When TaRu2 (space group Fd-3m, no. 227) is calculated with r2SCAN, the DOS within ~0.4 eV of EF is 1.107 states/eV per atom.
We ran BEEF-vdW on Ta substituting for Nb in A15 Nb3Al (space group Pm-3n) (1 in 24) and found that its DOS within ~0.4 eV of EF is 1.260 states/eV per atom.